Calculated properties

We ran r²SCAN on HSE06 geometries on the Pt<sub>Si</sub>–Al<sub>Si</sub> pair in diamond cubic Si (charge 0, spin 1/2, about C1 symmetry, nucleus: Si with 4 Si at 2.35 to 2.36 Å, 3.77 Å from the atom with the most spin) and found that its net spin within the atom's Voronoi cell is 0.031 electrons.
When the Va<sub>Si</sub>–P<sub>Si</sub> pair in zinc-blende Si<sub>0.5</sub>Ge<sub>0.5</sub> (F-43m, No. 216) (an ordered alloy, charge 0, spin 1/2, about C1 symmetry, nucleus: Ge with 3 Si at 2.42 to 2.50 Å, 3.64 Å from the atom with the most spin) is calculated with PBEsol on HSE06 geometries (remark: the ground state is unsure), the net spin within the atom's Voronoi cell is 0.044 electrons.
We ran scalar-relativistic r²SCAN on an isolated system of one neutral ruthenium atom and one neutral rhodium atom (lowest-energy state found, separate α and β spatial orbitals) and found that its S² expectation value at an internuclear distance of 0.3 Å is 0.75, its S² expectation value at an internuclear distance of 0.35 Å is 3.75, its S² expectation value at an internuclear distance of 0.4 Å is 0.78, its S² expectation value at an internuclear distance of 0.45 Å is 3.77, its S² expectation value at an internuclear distance of 0.5 Å is 8.80 and its S² expectation value at an internuclear distance of 0.6 Å is 8.75.
We ran rev-vdW-DF2 on the reaction Rh(acac)(CO)2* + O* → Rh(CO)2* + CH3C(O)2CHC(CH3)O* on Rh(111) precovered with 5.1 O per nm² (1.57 nm² cell, acac: acetylacetonate) (remark: this method missed its lab check on clean surfaces' barriers; the barrier may be too low, as DFT didn't follow the whole path; DFT didn't follow the whole path) and found that its activation energy relative to the separately adsorbed reactants is 1.71 eV.
When an unsaturated bond on a Ga atom bonded to three N atoms, close to the interface of SiO<sub>2</sub> on the polar faces of GaN (0.7 Å into the GaN from interface 1, the Ga face, (0001), of GaN against SiO2, total charge 0, reaction: Ga• + H2 → Ga-H + H) is calculated with r2SCAN meta-GGA (remark: one path at one site in one model; the released atom ends up bonded, not free; not checked against measurements), the relative energy of the transition state (zero: separated neutral dangling bond and H<sub>2</sub> gas molecule) is 1.17 eV, the final-state energy, E<sub>FS</sub>, with the bare neutral dangling bond and H<sub>2</sub> in the gas phase as the energy zero is 0.53 eV and the E(separated products) − E(separated reactants) is 1.28 eV.
We ran B2GP-PLYP-D3(BJ)//ωB97X-D3(BJ) on the gas-phase dissociative ionization e⁻ + SiH(OEt) → Si(OEt)⁺ + H + 2 e⁻ (remark: not checked against measurements) and found that its 0 K thermochemical limit for the reaction is 9.11 eV.
When gaseous Ti(MeCp)Cl3 (name: trichloro(methylcyclopentadienyl)titanium) is calculated with ωB97M-V//ωB97X-D3(BJ), the C 2p weight in the hole orbital created by vertical ionization is 64 %, the Cl 3p weight in the hole orbital created by vertical ionization is 21 %, the Ti 3d weight in the hole orbital created by vertical ionization is 10 % and the root-mean-square orbital radius r<sub>rms</sub> of the electron removed by vertical ionization is 2.2 Å.
When the reaction SiH2Br* → SiHBr* + H* on Si-terminated ZrSi2(021) (axes c < a < b) is calculated with optB88-vdW//rev-vdW-DF2 (remark: not checked against measurements), the reaction energy for separately adsorbed reactants and products is -0.25 eV.
We ran r2SCAN meta-GGA on C_O in the Pt(111)–m-HfO<sub>2</sub>(010)–Pt(111) capacitor stack (d = 1.3 Å from the electrode's outermost plane, interface 1, 2 Hf + 1 Pt coordination, 9.4×10¹³ cm^-2) (remark: one site in one model; the defect moves or rebonds away from this site; not checked against measurements) and found that its ΔE<sub>form</sub> (Fermi level of the electrode, bulk graphite and O<sub>2</sub> molecule references) is 3.45 eV.
When a C atom (bonded to 2 H and 2 C; 2.5 Å above the adsorbate-free surface's top heavy atom) of intact adsorbed Ru(EtCp)2 on p(2×2)-O/Ir(111) (0.25 ML, fcc hollow) (adsorbed at an areal density of 0.98/nm²) is calculated with RPBE ΔSCF on r²SCAN+rVV10 geometries (remark: not checked against measurements; partly dissociated, with a bond stretched by over 18%; the hole is probably overscreened in this small cell), the core-level C 1s binding-energy shift (relative to C bonded to 2 H and 2 C in gaseous Ru(EtCp)2, after adding the adsorbate-free surface's work function) is -0.07 eV.
We ran r²SCAN+rVV10 on the band of the skeletal bend at Al bonded to six O (mixed with the Hf-O stretch of O bonded to three Al and Hf; antisymmetric Al-O stretch of O bonded to three Al and Hf; one mode per cell) at the reacting site after the step HfCl4 → HfCl3* + Cl* on bare α-Al2O3(0001) (1.4 nm² cell) (remark: the product may have lower forms) and found that its contrib. of named motion to band is 27 %.
We ran HSE06 hybrid DFT on an O vacancy with added Se near the interface of amorphous SiO2 on amorphous InGaZnO4 (model 2) (1.2 Å into the amorphous InGaZnO4 from interface 1) (remark: one site in one model; this method missed its lab check) and found that its a<sub>iso</sub> (77Se, atom with the most spin, q = +1) is 232.8 MHz.
When Pd<sub>Sn</sub> in rutile SnO<sub>2</sub> (P4<sub>2</sub>/mnm, No. 136) is calculated with HSE06 hybrid DFT, the FWHM at 300 K of the luminescence from electron capture by a centre of charge +1 is 0.60 eV.
We ran r2SCAN meta-GGA on C on N's site next to interstitial H in wurtzite AlN (P63mc) (charge 0, Cs symmetry, atom: the defect's C, with 1 H and 4 Al as neighbours) and found that its on-site force constant along the stiffest axis (all other atoms fixed) is 50.1 eV/Å², its self-force constant along the middle principal axis with the rest of the lattice frozen is 19.0 eV/Å² and its on-site IFC (softest axis, other atoms fixed) is 17.1 eV/Å².
We ran ωB97M(2)//PBE0-D3(BJ) on the gas-phase reaction AlCl2(NEt2) → AlCl(NEt2) + Cl (remark: not checked against measurements) and found that its bond dissociation enthalpy at 298 K is 495.3 kJ mol⁻¹.
When the reaction HfCp(NMe2)3 → C11H22HfN3* + H* (by C-H scission; HfCp(NMe2)3 = (cyclopentadienyl)tris(dimethylamido)hafnium) at a full inhibitor layer of ethanol (bound by EtOH → C2H5O* + ½ H2; 5.7 per nm²), less one molecule per cell, on clean Ru(0001) surface (slab cell with a surface area of 1.57 nm²) is calculated with r²SCAN+rVV10 (remark: not checked against measurements; the inhibitors move aside, over an unknown barrier), the ΔE<sub>rxn</sub> (separated reactants → adsorbed products) is -0.17 eV.
When the H-transfer step from adsorbed CH<sub>3</sub>CH<sub>2</sub>O to the Cu(111) surface, CH<sub>3</sub>CH<sub>2</sub>O* → CH<sub>3</sub>CHO* + H* is calculated with harmonic transition-state theory on rev-vdW-DF2 (remark: this method missed its lab check on barriers), the log10 k<sub>f</sub>(200 °C) in s⁻¹ is 2.8, the log10 k<sub>f</sub>(300 °C) in s⁻¹ is 4.7, the log10 k<sub>f</sub>(400 °C) in s⁻¹ is 6.1 and the log10 of the reverse rate constant in s⁻¹ at 300 °C, per site at unit coverages is 7.9.
We ran r2SCAN meta-GGA on H adatom on bcc W(110), one per surface cell (114 Å² surface supercell) (remark: not checked against measurements) and found that its fraction of reflected electrons with conserved in-plane wavevector is 0.93 and its interband share of electron reflection is 0.07.
We ran HSE06 on r²SCAN geometries on an O atom (bonded to 4 In; 3.42 Å from the defect) at interstitial H (charge +1; as a hydroxyl; nearest metals In at 2.6 Å, In at 2.6 Å, In at 2.8 Å, In at 2.8 Å and In at 3.5 Å) in amorphous In<sub>2</sub>O<sub>3</sub> (a-In<sub>2</sub>O<sub>3</sub>) (remark: such values missed their lab check; a learned potential made the glass) and found that its ¹⁷O quadrupole coupling C_Q (eQV_zz/h) is -2.08 MHz.
We ran LDA on r²SCAN+rVV10 geometries on an unsupported 6-cation-layer HfO<sub>2</sub> (100) slab cleaved from the centrosymmetric orthorhombic Pbcn phase (indexing cell 4.9 Å × 5.7 Å × 5.2 Å, H<sub>2</sub>O uptake of 1 per 30 Å² per side) (remark: not checked against measurements; sensitive to the arrangement of H) and found that its absolute value of the vacuum-level discontinuity across the film is 0.00 eV.
We ran HSE06 on r²SCAN geometries on a Zn atom (neighbours O at 1.97, 1.97, 2.07 and 2.14 Å; H at 1.70 Å; nearest metal Zn at 2.87 Å; 1.7 Å from the defect) at interstitial H (charge 0; as H on metal; nearest metals Zn at 1.7 Å, Zn at 1.8 Å, Ga at 2.9 Å, Zn at 3.4 Å and Zn at 3.5 Å) in InGaZnO<sub>4</sub> (amorphous, quench rate = 3 K/ps) (remark: a learned potential made the glass; this form is never the stable one in HSE06) and found that its s-like net spin within the atom's PAW radius is -0.011 electrons, its p-electron spin moment of the atom within its PAW sphere is 0.014 electrons and its d component of the site-projected spin magnetisation (PAW sphere) is 0.067 electrons.
When the reaction TiCp(NH)* → Ti(Cp)* + NH* on N/Ti-terminated TiN(100) is calculated with harmonic transition-state theory on rev-vdW-DF2 (remark: this method missed its lab check on barriers; the saddle has no imaginary mode on a rigid slab), the log10 k<sub>f</sub>(200 °C) in s⁻¹ is -13.6, the log10 k<sub>f</sub>(300 °C) in s⁻¹ is -8.9, the log10 k<sub>f</sub>(400 °C) in s⁻¹ is -5.7 and the log10 of the reverse rate constant in s⁻¹ at 300 °C, per site at unit coverages is 10.3.
We ran r²SCAN+rVV10 on a free-standing (010) slab of polar orthorhombic (Pca21) ZrO<sub>2</sub> with 6 cation layers (polarization along c, NH<sub>3</sub> adsorbed on both sides, 2 per side per 27 Å² surface cell) (remark: not checked against measurements; sensitive to the arrangement of H) and found that its absolute value of the vacuum-level discontinuity across the film is 0.00 eV and its Δ(E<sub>vac</sub> − E<sub>VBM</sub>) relative to the bare film (bulk VBM, mean of the two faces) is -2.32 eV.
When an isolated system of one neutral zirconium atom and one neutral mercury atom (lowest-lying state found, measured from the free-atom dissociation limit) is calculated with scalar-relativistic r²SCAN (remark: not checked against measurements; r2SCAN's free Zr atom has a configuration that isn't the lowest in CCSD(T)), the pair interaction energy at an interatomic distance of 1.1 Å is 171.7 eV, the pair interaction energy at an interatomic distance of 1.2 Å is 112.0 eV, the pair interaction energy at an interatomic distance of 1.3 Å is 74.24 eV, the pair interaction energy at an interatomic distance of 1.4 Å is 49.88 eV, the pair interaction energy at an interatomic distance of 1.5 Å is 33.75 eV and the pair interaction energy at an interatomic distance of 1.6 Å is 22.93 eV.
When the gas-phase dissociation ZrCp(OH)⁻ → Zr(OH) + Cp⁻ is calculated with ωB97M-V//ωB97X-D3(BJ) (remark: not checked against measurements; a ground state's spin is unsure), the dissociation energy (T = 0 K) is 2.89 eV.
We ran scalar-relativistic PBE0 on an isolated system of one neutral sodium atom and one neutral iridium atom (lowest-lying state found, measured from the free-atom dissociation limit) (remark: not checked against measurements; lacks spin-orbit coupling, which matters here) and found that its pair interaction energy at an interatomic distance of 0.9 Å is 153.9 eV, its pair interaction energy at an interatomic distance of 1 Å is 96.77 eV, its pair interaction energy at an interatomic distance of 1.1 Å is 60.56 eV, its pair interaction energy at an interatomic distance of 1.2 Å is 37.88 eV, its pair interaction energy at an interatomic distance of 1.3 Å is 23.84 eV and its pair interaction energy at an interatomic distance of 1.4 Å is 15.25 eV.
When O<sub>Te</sub> in rhombohedral Sb<sub>2</sub>Te<sub>3</sub> (6c Wyckoff site, 3-fold coordinated by antimony at 3.00 Å on average, optimal growth conditions for incorporation, oxygen and tellurium chemical potentials of -2.42 and -0.22 eV relative to the pure elements) is calculated with r²SCAN+rVV10 with HSE06 band edges (remark: an unsure finite-size correction; a lower state may be missing; not checked against measurements), the E<sub>f</sub>(q = 0, E<sub>F</sub> = E<sub>VBM</sub>) is 1.39 eV and the energy of defect formation with the Fermi level at the gap centre is 1.39 eV.
We ran PBEsol on rescaled r²SCAN geometries on a freestanding (110) thin film (t = 3.04 nm) of NiAl (Pm-3m, No. 221) (15-atomic-layer slab, ordered H adsorption on the top side at a coverage of 8.6 × 10¹⁴ atoms/cm², conduction along [1-10] at 300 K) (remark: not checked against measurements) and found that its ballistic conductance per unit width for a Fermi level shift of -0.2 eV is 27.1 G₀/nm, its ballistic conductance per unit width for a Fermi level shift of -0.1 eV is 26.9 G₀/nm, its ballistic conductance per unit width for a Fermi level shift of +0.1 eV is 28.7 G₀/nm and its ballistic conductance per unit width for a Fermi level shift of +0.2 eV is 27.8 G₀/nm.
We ran transition-state theory on rev-vdW-DF2//r²SCAN+rVV10 on the reaction TiCl4 → TiCl3* + Cl* on disordered RuO<sub>2</sub>/Ru(0001) with 3.8 OH nm⁻², a stand-in for ruthenium's native oxide (1.57 nm² periodic slab, gas held at 10 Pa) (remark: this method missed its lab check on sticking probabilities; a lower path may exist; a structure isn't fully relaxed; its electronic state is in doubt; one patch of a glass that a learned potential made; the reference surface relaxed to a lower form) and found that its decadic logarithm of the rate coefficient in s⁻¹ for reaction out of the adsorbed state at 250 °C is 4.4.
We ran ωB97M-V//ωB97X-D3(BJ) on Cl atom loss from gaseous RuCl₂(NH₂) to form RuCl(NH₂) (remark: not checked against measurements) and found that its bond strength (BDE, 0 K) is 3.08 eV.
We ran harmonic transition-state theory on optB88-vdW//rev-vdW-DF2 on CH(ad) + O(ad) → C(ad) + OH(ad) on (110)-oriented Mo (remark: the same calculation in rev-vdW-DF2 missed its lab check on barriers) and found that its log10(k<sub>f</sub>/s⁻¹) at 200 °C, per site at unit coverages is -8.3, its log10(k<sub>f</sub>/s⁻¹) at 300 °C, per site at unit coverages is -4.5, its log10(k<sub>f</sub>/s⁻¹) at 400 °C, per site at unit coverages is -1.9 and its log10 of the reverse rate constant in s⁻¹ at 300 °C, per site at unit coverages is 5.9.
We ran HSE06-D3(BJ)//r²SCAN+rVV10 on the reaction Hf* + 4 F* + 3 Si(CH3)3(OCH3)(g) → Hf vacancy + HfF(OCH3)3(g) + 3 SiF(CH3)3(g) at a top Hf atom (originally bonded to 6 F) on HfF<sub>4</sub>(100) facet (A = 1.52 nm² per surface cell) (remark: r2SCAN+rVV10 missed its lab check on which materials etch) and found that its ΔE<sub>overall</sub> per atom removed is 2.88 eV.